First-principles data

Task: estimate the r²SCAN+rVV10 result for a Sn atom (in Cl2Sn; bonded to 2 Cl, and to Ru of the surface) of reacted SnCl4 (split into Cl2Sn (on Ru) and 2 × Cl (on Al and Ru)) on clean (110) surface of RuAl (coverage 1.00 per nm²) (remark: other products may be lower).
Answer: shortest Sn–Cl bond length 2.36 Å, d_max(Sn–Cl) 2.52 Å, Sn(adsorbate)-Ru(surface) bond distance 2.50 Å and Δz above the uppermost heavy atom of the adsorbate-free surface 2.4 Å